DFT results

CdZn3S3Te (P3m1) (at 0.5 GPa) was studied in DD-RSH-CAM, where its calculated bandgap equals 1.57 eV.

Br₃ClRb₄ (Pm-3m) (-1.2% [110] uniaxial strain) was studied in DFT-PBEsol, where its lowest zone-centre optic mode frequency (negative when imaginary) equals 31.48 cm-1.

GaN₄Sc₃ (Cmmm) (biaxially strained by -1% in the (010) plane) was studied in DFT-r2SCAN, where its lattice parameter a equals 6.171 Å, its unit-cell edge length b equals 9.081 Å, its c lattice constant equals 3.111 Å, its mass density equals 4.965 g cm⁻³, its average nearest-neighbor distance equals 2.176 Å and its shortest Ga–neighbor distance in the first coordination shell equals 2.141 Å.

H2HgNCl (Pmma) (-0.5% uniaxial strain along [010]) was studied in r²SCAN+rVV10, where its strain-induced change in total energy equals 0.029 meV atom⁻¹ and its uniaxial stress σ (positive in tension) equals -0.084 GPa.

Within DFT-HSE06, Ca2MgSi3 (R-3m) is found to have an elastic stiffness constant C33 of 184.0 GPa, an elastic stiffness constant C44 of 35.29 GPa, a VRH Poisson's ratio of 0.190, a speed of sound (longitudinal, polycrystalline) of 6.814 km/s, a polycrystalline shear wave velocity of 4.215 km/s and a θD^el of 509.1 K.

Within GAM, chalcopyrite cadmium germanium arsenide (uniaxial [110] strain of +3%, laterally clamped) is found to have a lowest zone-centre optic mode frequency (negative when imaginary) of 48.10 cm-1.

HgPd₅ (Cmmm) was studied in DFT-r2SCAN, where its density of electronic states g(E) within roughly 0.2 eV on either side of the Fermi level equals 1.143 states/eV per atom.

PS (C2/c) (pressure: 1 GPa) was studied in HSE06+D3, where its lowest zone-centre optic mode frequency (negative when imaginary) equals 12.99 cm-1.